Calculated properties

Formula & Symmetry & Method & Result \\
\hline
KNaRbSb & P6$_{3}$mc, #186 & GGA-PBEsol & longitudinal wave velocity of the polycrystalline aggregate 3.011 km s⁻¹; speed of sound (shear waves, polycrystal) 1.762 km s⁻¹; elastic Debye temperature θ$_{D}$ 172.2 K \\
Mn$_{2}$Pd$_{3}$Pt$_{3}$ & P1, #1 & GGA-PBEsol & D(E) averaged from about 0.4 eV below to about 0.4 eV above E$_{F}$ 0.906 states/eV per atom; highest spin moment of any atom 3.475 μB \\